Formula & Functional & Closest Ta(ads)–Si(surf) contact [Å] & Shortest adsorbate-surface Ta-Ta bond length [Å] & Closest O(ads)–Si(surf) contact [Å] & Maximum Ta-O bond length within the adsorbate [Å] & Maximum C-O bond length within the adsorbate [Å] \\
\hline
Ta(CH3O)2 adsorbed on Si-terminated TaSi2(10-12) & rev-vdW-DF2 & 2.56 & 3.15 & 1.78 & 2.25 & 1.45 \\